DFT results

Crystal & Case & Theory & Remark & log10 of the first-order pre-exponential factor for reaction of the adsorbed species in s⁻¹ at 250 °C & log10 of the rate constant from the adsorbed state in s⁻¹ at 250 °C \\
\hline
amorphous SiO$_{2}$ with 4.1 OH/nm² & reaction O-[C4H12NSi]* + Ru(EtCp)2 → O-Ru(EtCp)* + [C4H12NSi]EtCp (Ru(EtCp)2 = bis(ethylcyclopentadienyl)ruthenium) at a full inhibitor layer of bis(dimethylamino)dimethylsilane (bound by SiMe2(NMe2)2 + H* → SiC4H12N* + C2H7N; 2.1 per nm²), 1.45 nm² surface unit cell, gas-phase pressure of 10 Pa & transition-state theory on r2SCAN+rVV10 & not checked against measurements; from a constrained structure, not a true saddle; one patch of a glass that a learned potential made; the slab has a lower form; with estimated vibrations & 11.1 & -29.9 \\